Calculated properties

compound	space group	case	method	remark	result
PbSSeSn	R-3m, #166	-2% biaxial strain parallel to (0001)	PET-MAD-S 1.6 (machine-learned potential)	-	volume 27 Å³/atom
AlCu4Sn	F-43m, #216	-	DFT-PBEsol	-	bulk modulus 124 GPa
Al2BaC2	P-3m1, #164	-	DFT-HSE06	doubtful: it includes the strain energy of another functional's geometry	formation energy 0.0 eV/atom
ScZr3	P-6m2, #187	same cell size and shape as YZr3	mBEEF	-	density of states within about 0.2 eV of the Fermi level 1.068 states/eV per atom; mean Fermi velocity 2.348 10⁵ m/s
BiCu2Tl	Pmmn, #59	-	DFT-HSE06	without LO-TO splitting	highest zone-center phonon frequency 192 cm-1
C2HfTa2	Immm, #71	-	DFT-PBEsol	-	elastic Debye temperature 447.2 K
AlGa3In4P8	P-4m2, #115	-	DFT-PBEsol	-	elastic constant C13 57.53 GPa; elastic constant C33 111.6 GPa; elastic constant C44 51.49 GPa; Poisson's ratio (Hill average) 0.276; Vickers hardness (empirical estimate) 6.002 GPa; longitudinal speed of sound in a polycrystal 5.450 km/s
Al4NbZr	P6/mmm, #191	-	DFT-HSE06	-	calculated band gap 0.0 eV
AlMoN2Ti2	Imm2, #44	pressurized to 8 GPa	PET-MAD-S 1.6 (machine-learned potential)	without LO-TO splitting	highest zone-center phonon frequency 714 cm-1
In2Pt3Sr	P6/mmm, #191	same cell size and shape as SrPt3Al2	DFT-r2SCAN	doubtful	density of states within about 0.2 eV of the Fermi level 0.277 states/eV per atom
C2NbSi2Zr3	P3m1, #156	-	DFT-r2SCAN	-	density of states within about 0.2 eV of the Fermi level 0.475 states/eV per atom
AsGaIn5P5	P3m1, #156	-1% biaxial strain parallel to (11-20)	DFT-r2SCAN	-	calculated smallest direct gap 0.521 eV
ordered Cd0.5Zn0.5Te	Pmc2_1, #26	shear strain of +4.5% between the [100] and [001] directions	DFT-PBEsol	-	energy relative to the unstrained cell 2.879 meV/atom; shear stress 0.663 GPa
BeBiO3	R3, #146	-	DFT-r2SCAN	-	density 7.104 g/cm³; mean distance to the nearest neighbour 1.712 Å; lattice constant a 5.314 Å; lattice constant c 15.26 Å; mean distance from the Be site to its 6 nearest neighbours 2.254 Å
Br3LiSn	P2_1/m, #11	shear strain of +1.12% between the [100] and [010] directions	DFT-PBEsol	-	lowest optical phonon at the zone centre (negative if imaginary) 24.11 cm⁻¹; mean electronic relative permittivity 4.259; long-wavelength refractive index (mean over directions) 2.064
CdMg2S4Zn	R3m, #160	-	DFT-r2SCAN	-	mean electron effective mass 0.30 m_e
InLiPdZr	F-43m, #216	-	mTASK	-	calculated band gap 1.1 eV
Pb2SnTe4Zn	R-3m, #166	-	DFT (LDA)	without LO-TO splitting	highest zone-center phonon frequency 134 cm-1
MgZn3S4	R3m	on the lattice of MgZn3Se4	DFT-HSE06	without LO-TO splitting	highest zone-center phonon frequency 327 cm-1
AlMg2Pd2	Immm, #71	uniaxial strain ∥ [001]: +1%	TASK	-	calculated band gap 0.0 eV
Cu5Ga	Cmmm, #65	+2% biaxial strain parallel to (001)	HSEsol	without LO-TO splitting	highest zone-center phonon frequency 237 cm-1
AlBaSi2Zn	I-4m2, #119	-	PET-MAD-S 1.6 (machine-learned potential)	-	shear modulus (Hill average) 36.83 GPa; Young's modulus (Hill average) 92.46 GPa; elastic constant C11 103.7 GPa; elastic constant C12 52.46 GPa; elastic constant C13 45.31 GPa; elastic constant C33 79.85 GPa
AuInSTe	Cc, #9	-	sX-LDA	-	volume 28 Å³/atom
HgPSb	Cm, #8	-	rVV10	doubtful	lattice constant c 7.342 Å
Cd2Hg3SSeTe3	Cm	-	DFT-PBEsol	-	volume 31 Å³/atom
SrLaZn2Sb2	P-3m1	-	revTPSS	-	density of states within about 0.2 eV of the Fermi level 0.539 states/eV per atom
As4B2GaIn	Amm2, #38	-	DFT (LDA)	-	lowest optical phonon at the zone centre (negative if imaginary) 48.59 cm⁻¹
Pb3Rh2Sn	Pn-3m, #224	-	LDA (VWN)	doubtful: it includes the strain energy of another functional's geometry	energy of mixing from RhSn2 and RhPb2 in the Fm-3m structure 19.93 meV/atom
As3Be2PSn2	C2, #5	biaxially strained by +3% in the (001) plane, cell otherwise fixed	DFT-HSE06	-	calculated band gap 1.4 eV
Cd2Hg3Te5	I-4m2	-	SevenNet-l3i5 (machine-learned potential)	-	lowest optical phonon at the zone centre (negative if imaginary) 20.65 cm⁻¹
GePdSiTi	Pmn2_1, #31	-	vdW-DF-cx	-	density of states within about 0.2 eV of the Fermi level 0.478 states/eV per atom
FeV2	P-3m1, #164	-	DFT-HSE06	without LO-TO splitting	highest zone-center phonon frequency 327 cm-1